MgCdZnO3 (P21/m), (100) surface, 5.5 Å film
functional: BLYP
remark: doubtful: it includes the strain energy of another functional's geometry
γ_surf: 1.6 J/m2

CdSb (cadmium monoantimonide) (Pbca), (001) facet, 4.3 Å film
functional: WC
electron affinity χ: 3.3 eV

Mg4 O5 Zn1 (Immm)
functional: DFT (PBE)
Debye temperature (elastic): 774.0 K

BaYbPBr (R3m), (11-20) surface, 6.7 Å film
functional: HSEsol
remark: 4f levels left out
computed band gap Eg: 1.3 eV

half-Heusler ScNiSb (F4̄3m), (110) facet, 10.7 Å film
functional: DFT (PBEsol)
γ_surf: 1.6 J/m2

In1 N2 Sc1 (R3̄m), Ti_In, under +1.6% of biaxial strain in the (0001) plane ({111} on the underlying cubic axes), 7.69% Ti
functional: r2SCAN meta-GGA
cell spin magnetic moment: 1 μB
highest spin moment of any atom: 0.568 μB

Co2 Cu2 Ni1 (Immm), (001) facet, 6.2 Å film
functional: r2SCAN meta-GGA
DOS within ~0.2 eV of EF: 0.959 states/eV per atom
spin polarization P close to the Fermi level: -69.66 %
highest spin moment of any atom: 2.027 μB

cubic barium titanium oxide
functional: WC
remark: doubtful: it includes the strain energy of another functional's geometry
E_form: -3.2 eV/atom
experiment: BaTiO3 (P4mm): formation enthalpy -1659.8 kJ/mol (298 K)

SiO₂ (silicon dioxide) (P2₁), V_O× (site 4 of 4), 36-atom cell
functional: DFT (PBEsol)
computed width of the largest electronic gap close to EF: 5.406 eV
computed ε(lowest unoccupied) − ε(highest occupied): 5.406 eV
experiment: undoped SiO2 (amorphous): band gap 8.8 eV (photoconductivity threshold taken as the gap)

Hf1 Se1 Te1 (Cm), 2D sheet, 1 layer
functional: DFT-LDA
DOS within ~0.2 eV of EF: 0.203 states/eV per atom

Br1 Cl1 Cs2 (P4/mmm), V_Cs×, 32-atom cell, from the pure elements
functional: r2SCAN meta-GGA
defect formation enthalpy ΔHf: 5.1 eV

Li3 Na1 O12 Ta4 (R32)
functional: DFT (PBEsol)
E_form: -2.8 eV/atom